- CrTiCoSi (F-43m, #216): PBEsol Debye characteristic temperature from elastic data 552.8 K
- SnGeO4 (I-4m2), at 15 GPa: rigid-ion Morse (force field) cell volume per atom 10.9 Å^3/atom
- Ag2In3 (P-3m1, #164): MACE-MPA-0 (machine-learned potential) (remark: without LO-TO splitting) highest Γ-point phonon frequency 129 cm-1
- RbMgH2F (P4/mmm, #123), +2.25% strain applied along the [110] axis: r²SCAN (remark: without LO-TO splitting) highest Γ-point phonon frequency 1047 cm-1
- Sb4S3SeTe2 (R3m, #160), [11-20]–[1-100] shear strain: +3.6%: AK13 calculated bandgap energy 0.31 eV
- ZrTiSe4Br4 (C2, #5), cell parameters taken from ZrTiS4Br4: MACE-MPA-0+D3(BJ) (machine-learned potential) lowest optical-branch frequency at the BZ center (negative for an imaginary mode) 57.27 cm-1
- AlLa2 (P4/mmm, #123): MACE-MPA-0 (machine-learned potential) isotropic shear modulus μ (Hill approximation) 22.67 GPa, VRH-averaged elastic modulus E 57.45 GPa, second-order elastic constant C11 62.34 GPa, second-order elastic constant C12 23.84 GPa, second-order elastic constant C13 35.58 GPa, second-order elastic constant C33 55.44 GPa
- MgHgSn2P4 (I-4, #82): r²SCAN cell volume per atom 25.2 Å^3/atom
- InAlAsP (P222_1, #17): PBEsol lowest optical-branch frequency at the BZ center (negative for an imaginary mode) 55.52 cm-1
- NaAuBaSe2 (P2/c, #13), cell parameters taken from NaAuPbSe2: OFR2 calculated smallest valence-to-conduction band gap at the same k-point 2.434 eV
- KBiSe2 (R3m): PBEsol heat of formation -0.78 eV per atom
- B6P2AsSb3 (P3m1, #156): r²SCAN calculated smallest valence-to-conduction band gap at the same k-point 0.640 eV
- C3Ge3Si2 (Pmm2, #25): optPBE-vdW cell volume per atom 14.8 Å^3/atom
- Sc2Fe2Al (Immm, #71): PBEsol magnetic moment per atom 0.20 Bohr magnetons per atom
- delta-AuSn (P6_3/mmc, #194), (0001) plane strained biaxially by +2.4%, remaining dimensions unchanged: vdW-DF lowest optical-branch frequency at the BZ center (negative for an imaginary mode) 39.00 cm-1
- La4Pt4SbAs3 (Imm2, #44): HSE06 (remark: doubtful: the cell and its end members may not have kept one structure) mixing energy relative to LaPtAs and LaPtSb in the P63/mmc structure 9.946 meV atom⁻¹
- SO3 (P2_1/c, #14), (010)-plane biaxial strain: +3%: HSE06+D3(BJ) calculated bandgap energy 7.80 eV
- MgZnS2 (R3m), -1.5% biaxial strain in the (0001) plane: r²SCAN cell volume per atom 20.6 Å^3/atom
- cubic spinel Ge2SiN4, (111)-plane biaxial strain: +2%: PBEsol lowest optical-branch frequency at the BZ center (negative for an imaginary mode) 135.5 cm-1, isotropic average of the lattice thermal conductivity tensor at room temperature 34.67 W/m-K, phonon thermal conductivity κ_ph in the plane normal to c at room temperature 33.62 W/m-K, lattice thermal conductivity in the c direction at room temperature 36.77 W/m-K, average κ_L at room temperature (isotopically pure) 36.38 W/m-K
- In3Ga3Sb4As2 (P3m1): r²SCAN lowest optical-branch frequency at the BZ center (negative for an imaginary mode) 26.32 cm-1, isotropic average of the lattice thermal conductivity tensor at room temperature 9.509 W/m-K, phonon thermal conductivity κ_ph in the plane normal to c at room temperature 10.68 W/m-K, average κ_L at room temperature (isotopically pure) 9.585 W/m-K
- Pb2Ge3C (Imm2): MS-PBEl calculated bandgap energy 0.00 eV
- TaCu (P-6m2, #187): HSE12s+SOC (remark: without LO-TO splitting) highest Γ-point phonon frequency 202 cm-1
- BaCa (Cmmm, #65): PBEsol cell volume per atom 48.2 Å^3/atom
- La2RuGe (Amm2): HISS calculated bandgap energy 0.00 eV
- Bi4Se4I3Cl (Cm, #8): vdW-DF3-opt1 (remark: doubtful: it includes the strain energy of another functional's geometry) heat of formation -0.62 eV per atom
- RbScO2 (P6_3/mmc, #194), -2% strain applied along the [1-100] axis: r²SCAN strain-induced change in total energy 3.788 meV atom⁻¹, uniaxial stress (tension positive) -4.174 GPa
- BeAg2Br4 (I-42m, #121): GFN1-xTB (tight binding) calculated bandgap energy 3.25 eV
- LuLiO2 (P63/mmc): DD-r²SCANH+SOC calculated bandgap energy 5.89 eV
- YMnRuP2 (I-4m2, #119): HSE06 near-Fermi-level density of states (DOS, window half-width ≈ 0.4 eV) 0.339 states/eV per atom, maximum zone-centre vibrational frequency of the computational cell 469.0 cm-1
- Sc2HfO2 (Immm, #71), cell parameters taken from Sc2HfN2: HSE06 near-Fermi-level density of states (DOS, window half-width ≈ 0.2 eV) 0.522 states/eV per atom
- YCu3As2 (P-3m1): r²SCAN near-Fermi-level density of states (DOS, window half-width ≈ 0.2 eV) 0.054 states/eV per atom
- BaCuAlSi2 (I-4m2, #119): MACE-MPA-0 (machine-learned potential) cell volume per atom 20.2 Å^3/atom